DFT results

Crystal; Symmetry; System; Functional; Surface energy [J/m2]
Cs3GeTe3; C2/c; (001) surface; r²SCAN+rVV10; 0.37